According to r2SCAN+rVV10, tetragonal PrNdO2Br2 (space group P4mm) has an in-plane (ab) hole effective mass of 1.6 m0 and an effective mass of holes in the c direction of 1.3 m0.
At the r2SCAN+rVV10 level, monoclinic C12H10Cl3P (space group C2/c) shows a mh at 11° to the (001) plane normal of 4.1 m0, a hole effective mass mh* at 11° from [100] of 9.8 m0 and an effective hole mass parallel to b of 20 m0.